Calculated properties

* Cu1 Mo1 O4 in Cmmm: DFT (PBEsol) (remark: doubtful; without LO-TO splitting) highest Γ-point phonon frequency 731 cm-1